Calculated properties

Formula	Symmetry	Case	Functional	Result
In<sub>4</sub>NPAs<sub>2</sub>	#160	uniaxial strain ε = +2% along [1-100]	DFT (LDA)	mean density of states in a window of roughly ±0.2 eV centred on E<sub>F</sub> 0.093 states/eV per atom; strain energy 2.052 meV atom⁻¹; longitudinal stress in uniaxial tension (+) or compression (−) 1.410 GPa
Co<sub>2</sub>HfSi<sub>2</sub>	#139	-	DFT (LDA)	mean density of states in a window of roughly ±0.2 eV centred on E<sub>F</sub> 0.534 states/eV per atom
Ta	#229	uniaxial strain ε = -1% along [001]	DFT-HSE06	mean density of states in a window of roughly ±0.2 eV centred on E<sub>F</sub> 1.060 states/eV per atom; average Fermi velocity 7.133 10⁵ m/s
TiMo5CuAg	Pmm2	-	MS-B86bl	mean density of states in a window of roughly ±0.2 eV centred on E<sub>F</sub> 1.068 states/eV per atom